Simulation summary

| formula | space group | system | method | Seebeck coefficient S at T = 300 K and doping concentration 1e+18 cm⁻³ [uV/K] | Seebeck coefficient S at T = 300 K and doping concentration 1e+19 cm⁻³ [uV/K] | Seebeck coefficient S at T = 300 K and doping concentration 1e+20 cm⁻³ [uV/K] |
|---|---|---|---|---|---|---|
| MgAl2Si6O16 | P1, no. 1 | conduction electrons | r2SCAN+SOC | -412 | -221 | -72 |